Calculated properties

crystal, symmetry, system, method, remark, result
Zr3GaN2, P63/mmc, "substitutional carbon impurity at the nitrogen site, site fraction 1/12", r²SCAN, -, average DOS within approximately ±0.4 eV of the Fermi level 0.419 states/eV per atom
TaNb2Al, P4/mmm, "substitutional manganese impurity at the tantalum site, site fraction 1/8", r2SCAN+rVV10, -, average DOS within approximately ±0.4 eV of the Fermi level 0.684 states/eV per atom
ordered W0.5Mo0.5Ru2Ir, Amm2, "neutral missing ruthenium atom (site 2 of 3), 32-atom supercell", r²SCAN, -, average DOS within approximately ±0.4 eV of the Fermi level 0.686 states/eV per atom
LuPt2Si2, P4/nmm, "Y substituting for Lu, 1 in 8", GGA-PBEsol, -, average DOS within approximately ±0.4 eV of the Fermi level 0.440 states/eV per atom
La3Sn4Bi, I4/mcm, "neutral missing bismuth atom, 32-atom supercell", GGA-PBEsol, -, average DOS within approximately ±0.4 eV of the Fermi level 0.611 states/eV per atom
Pt5Ag, P4/mmm, "neutral Pt vacancy (site 1 of 3), 24-atom cell", HSE, -, average DOS within approximately ±0.4 eV of the Fermi level 0.706 states/eV per atom
SrNb6Sn6, P6/mmm, "neutral missing niobium atom, 26-atom supercell", GGA-PBEsol, -, average DOS within approximately ±0.4 eV of the Fermi level 0.716 states/eV per atom
SrZn2AlSi, I4mm, -, r2SCAN+SOC, -, average DOS within approximately ±0.4 eV of the Fermi level 0.225 states/eV per atom
LaPd4Ag2, I4/mmm, "Cu substituting for Ag, 1 in 8", r2SCAN+D3(BJ)-ATM, -, average DOS within approximately ±0.4 eV of the Fermi level 0.368 states/eV per atom
MoCu3Se4, P-43m, "substitutional chlorine impurity at the selenium site, site fraction 1/16", BEEF-vdW, -, average DOS within approximately ±0.4 eV of the Fermi level 0.713 states/eV per atom
MgHf3Pd12, P4/mmm, "substitutional gold impurity at the palladium site (site 1 of 5), site fraction 1/24", GGA-PBEsol, doubtful, average DOS within approximately ±0.4 eV of the Fermi level 0.317 states/eV per atom
Sr4ZnIn, P4/mmm, "neutral Sr vacancy (4-fold site), 24-atom cell", r²SCAN, doubtful: a label or description may not fit the structure that was computed, average DOS within approximately ±0.4 eV of the Fermi level 0.776 states/eV per atom
Mg4CuO5, I4/mmm, "substitutional silver impurity at the copper site, site fraction 1/5", GGA-PBEsol, -, average DOS within approximately ±0.4 eV of the Fermi level 0.184 states/eV per atom; spin polarization P close to the Fermi level -17.29 %; total spin magnetic moment of the cell 3.097 μ_B; maximum local spin moment 0.428 μ_B
Ti5Te4, I4/m, "substitutional hafnium impurity at the titanium site (7-fold site), site fraction 1/15", HSE, -, average DOS within approximately ±0.4 eV of the Fermi level 0.604 states/eV per atom
Ti3CuAl2, P2/m, "substitutional cobalt impurity at the copper site, site fraction 1/4", GGA-PBEsol, -, average DOS within approximately ±0.4 eV of the Fermi level 0.977 states/eV per atom
PdAu3Al, C2/m, "neutral antisite palladium on the gold sublattice (next to 1 Al, 7 Au and 4 Pd), 30-atom supercell", LDA, -, average DOS within approximately ±0.4 eV of the Fermi level 0.318 states/eV per atom